RPBE predicts that the (0001) surface plane of CdTi3Mg2C2 [P3m1] has a DFT (RPBE) adsorption energy for Cl* of -1.57 eV, an energy of adsorption of OH (GGA-RPBE) of -1.31 eV and an E_ads(Cl) − E_ads(OH) (RPBE) of -0.26 eV.